When Sn2S3Te (Pmc21) is calculated with r²SCAN+D3(BJ), the cell parameter a is 3.783 Å, the length of lattice vector b is 6.504 Å, the c-axis lattice parameter is 12.60 Å, the mass density is 4.938 g/cm³, the average nearest-neighbor distance is 2.628 Å and the average spacing between neighboring layers is 6.302 Å.

We ran r²SCAN on manganese incorporated on the mercury sublattice in zinc-blende mercury selenide (F-43m, #216) (substitution level 1/16) and found that its cell parameter a is 6.162 Å, its average distance from the impurity site to the 4 nearest atoms is 2.543 Å and its relative change in mean atomic volume is -1.018 %.

We ran r²SCAN on CoZr2Ge (P2_1/m, #11) and found that its cell parameter a is 5.421 Å, its length of lattice vector b is 3.750 Å, its c-axis lattice parameter is 7.501 Å, its mass density is 7.334 g/cm³, its average nearest-neighbor distance is 2.552 Å and its angle β between the conventional lattice vectors a and c is 111.1 °.

When Au substituting for W in hP12-WB2 (P63/mmc) (6.25% Au) is calculated with r²SCAN, the cell parameter a is 3.017 Å, the c-axis lattice parameter is 14.06 Å, the average distance from the impurity site to the 10 nearest atoms is 2.488 Å and the relative change in mean atomic volume is 1.149 %.

We ran r²SCAN on niobium incorporated on the titanium sublattice (next to 6 Ge) in Ti3SiGe2 (P6_3/mmc, #194) (substitution level 1/18) and found that its cell parameter a is 3.581 Å, its c-axis lattice parameter is 18.63 Å, its average distance from the impurity site to the 6 nearest atoms is 2.611 Å and its relative change in mean atomic volume is 0.277 %.

When InZn4Ba2Ge3 (P-4m2, #115) is calculated with r²SCAN, the cell parameter a is 4.520 Å and the c-axis lattice parameter is 10.96 Å.

We ran r²SCAN on Ca2Au3Zn6 (P31m) and found that its cell parameter a is 7.714 Å and its c-axis lattice parameter is 4.106 Å.

We ran r²SCAN on zinc incorporated on the iron sublattice in Heusler Co2FeGe (substitution level 1/8) and found that its cell parameter a is 5.694 Å, its average distance from the impurity site to the 8 nearest atoms is 2.510 Å and its relative change in mean atomic volume is -0.491 %.

We ran r²SCAN on W2Co (I4/mcm) and found that its cell parameter a is 5.943 Å, its c-axis lattice parameter is 4.746 Å, its mass density is 16.90 g/cm³, its average nearest-neighbor distance is 2.477 Å and its minimum interatomic distance is 2.373 Å.

When iodine incorporated on the selenium sublattice in Bi4SeS (P-3m1, #164) (substitution level 1/6) is calculated with r²SCAN, the cell parameter a is 4.236 Å, the c-axis lattice parameter is 24.64 Å, the average distance from the impurity site to the 3 nearest atoms is 3.340 Å and the relative change in mean atomic volume is 3.667 %.

When tantalum incorporated on the titanium sublattice (site 2 of 2) in VTi3Zr2C6 (P4/mmm, #123) (substitution level 1/12) is calculated with r²SCAN, the cell parameter a is 3.162 Å, the c-axis lattice parameter is 13.26 Å, the average distance from the impurity site to the 6 nearest atoms is 2.242 Å and the relative change in mean atomic volume is 0.315 %.

Experiment gives RuO2 (P42/mnm) a = 4.51, c = 3.11 Å (tetragonal) and a density of 6.97 g/cm³ (tetragonal, relative density). When RuO2 (P42/mnm) is calculated with r²SCAN, the cell parameter a is 4.480 Å, the c-axis lattice parameter is 3.107 Å, the mass density is 7.088 g/cm³, the average nearest-neighbor distance is 1.934 Å and the minimum interatomic distance is 1.934 Å.

When sulfur incorporated on the boron sublattice in AlB2-type manganese diboride (substitution level 1/16) is calculated with r²SCAN, the cell parameter a is 3.044 Å, the c-axis lattice parameter is 3.248 Å, the average distance from the impurity site to the 3 nearest atoms is 1.891 Å and the relative change in mean atomic volume is 10.25 %.

We ran r²SCAN on iridium incorporated on the cobalt sublattice in Cu2Co3Y (P6/mmm, #191) (substitution level 1/18) and found that its cell parameter a is 4.869 Å, its c-axis lattice parameter is 4.135 Å, its average distance from the impurity site to the 8 nearest atoms is 2.536 Å and its relative change in mean atomic volume is 1.050 %.

When Zn4TaZr5 (P4/mmm, #123) is calculated with r²SCAN, the cell parameter a is 3.325 Å and the c-axis lattice parameter is 17.08 Å.

We ran r²SCAN on Ni3Mo4 (Cmmm, #65) and found that its cell parameter a is 4.733 Å, its length of lattice vector b is 8.192 Å and its c-axis lattice parameter is 4.790 Å.

When tellurium incorporated on the copper sublattice in cuprite (cuprous oxide) (substitution level 1/16) is calculated with r²SCAN, the cell parameter a is 4.319 Å, the average distance from the impurity site to the 2 nearest atoms is 2.207 Å and the relative change in mean atomic volume is 5.017 %.

We ran r²SCAN on GaPdRuZr (I-4m2, #119) and found that its cell parameter a is 4.240 Å and its c-axis lattice parameter is 7.041 Å.

We ran r²SCAN on magnesium incorporated on the indium sublattice in Al3GaIn2Sb6 (P2, #3) (substitution level 1/4) and found that its cell parameter a is 6.258 Å, its length of lattice vector b is 6.303 Å, its c-axis lattice parameter is 9.958 Å, its average distance from the impurity site to the 4 nearest atoms is 2.772 Å and its relative change in mean atomic volume is -0.397 %.

When chlorine incorporated on the nitrogen sublattice (site 4 of 4) in Nb6TaC3N4 (Cm, #8) (substitution level 1/12) is calculated with r²SCAN, the cell parameter a is 7.774 Å, the length of lattice vector b is 3.014 Å, the c-axis lattice parameter is 13.57 Å, the average distance from the impurity site to the 6 nearest atoms is 2.403 Å and the relative change in mean atomic volume is 1.988 %.

We ran r²SCAN on rhenium incorporated on the cobalt sublattice in delafossite CoPdO2 (R-3m, #166) (substitution level 1/7) and found that its cell parameter a is 2.863 Å, its c-axis lattice parameter is 17.95 Å, its average distance from the impurity site to the 6 nearest atoms is 2.000 Å and its relative change in mean atomic volume is 3.816 %.

When InRbCs2I4 (P2/m, #10) is calculated with r²SCAN, the cell parameter a is 9.157 Å, the length of lattice vector b is 5.291 Å and the c-axis lattice parameter is 9.187 Å.

We ran r²SCAN on BiMg15 (P-6m2, #187) and found that its cell parameter a is 6.398 Å and its c-axis lattice parameter is 10.31 Å.

We ran rVV10 on Ge2Te (P2_1/m, #11) and found that its cell parameter a is 4.230 Å, its length of lattice vector b is 4.098 Å, its c-axis lattice parameter is 10.33 Å, its mass density is 5.170 g/cm³, its average nearest-neighbor distance is 2.581 Å and its mean nearest-neighbour (NN) distance of germanium for a coordination number of 4 is 2.573 Å.